tetragonal BaO3(1 0 1) slab [P-42_1m] / r²SCAN / surface energy γ: 0.56 J m⁻²
Cu3V2O8 [P-1], (1-10) surface / r²SCAN / surface energy γ: 0.60 J m⁻²
cubic IrGe2(1 1 0) slab [Fm-3m] / r²SCAN / surface energy γ: 1.03 J m⁻²
orthorhombic CaFe6Ga6(1 0 1) slab [Immm] / r²SCAN / surface energy γ: 1.48 J m⁻²
yttrium aluminum garnet (Y3Al5O12), (1 0 0) surface plane / r²SCAN (remark: may be polar) / surface energy γ: 2.56 J m⁻²
tetragonal La2Mn3IrSi4(1 0 3) slab [P-4m2] / r²SCAN / surface energy γ: 1.26 J m⁻²
monoclinic Ca2NiWO6(1 1 1) slab [P2_1/c] / r²SCAN+U / surface energy γ: 1.23 J m⁻²
La2PtGe3 [P-3m1], (21-31) surface / r²SCAN / surface energy γ: 1.09 J m⁻²
orthorhombic Zr3Cr2Ga6(1 1 0) slab [Pmmn] / r²SCAN / surface energy γ: 1.69 J m⁻²
rhombohedral NaScSe2(10-14) slab [R-3m] / r²SCAN / surface energy γ: 0.40 J m⁻²
monoclinic Ba2CuMn2F14(1 1 0) slab [C2/c] / r²SCAN+U (remark: may be polar) / surface energy γ: 0.36 J m⁻²
Li5SbO5 [C2/m], (010) surface / r²SCAN / surface energy γ: 0.75 J m⁻²